| formula | system | theory | remark | Rh 3d5/2 binding energy (referenced to the Fermi level, calibrated to one measured line) [eV] | Rh 3d5/2 CLS relative to the substrate component [eV] | Rh 3d5/2 initial-state shift vs. the substrate line [eV] | Rh 3d5/2 final-state shift vs. the substrate line [eV] |
|---|---|---|---|---|---|---|---|
| adsorbate-free Rh(111) | surface Rh atom (bonded to 9 Rh, and to S of the adsorbate; 0.1 Å above the adsorbate-free surface's top heavy atom; one of 2 alike) beside reacted MeSH (split into CH3S (on Rh) and H (on Rh)), adsorbed at an areal density of 1.01/nm² | r2SCAN ΔSCF on r2SCAN+rVV10 geometries | its lab check passed, but had no case like this; other products may be lower | 307.07 | -0.15 | -0.32 | 0.17 |